Calculated properties

optB88-vdW run on BaPd2As2 (space group P2/m) finished: density of states within about 0.4 eV of the Fermi level = 0.432 states/eV per atom
DFT-PBE run on ordered Ta0.6Nb0.4C (space group C2/m) finished: density of states within about 0.4 eV of the Fermi level = 0.327 states/eV per atom